At the r2SCAN+rVV10 level, sodium vanadium fluoride (NaVF₃) [Fddd] shows a mass density of 3.17 g/cm3 and an atomization energy per atom of 4.74 eV/atom.
According to HSE06+D3, CaGeOSTe [P2₁2₁2₁] has a formation energy of -1.4 eV/atom.
According to PBE, intermetallic Er₃Pd₄Sn₄ [Immm] (remark: 4f levels left out) has a calculated band gap of 0.0 eV.
At the r²SCAN level, intermetallic SmMgTl [P6̄2m] (remark: 4f moments left out) shows a magnetic moment of 0.0 μB per atom.